At the PBEsol level, Na2LiWO3F3 (space group R3) (remark: doubtful: the cell and its end members may not have kept one structure) shows an energy of mixing from Na3WO3F3 and Li3WO3F3 in the R3 structure of 7.885 meV/atom.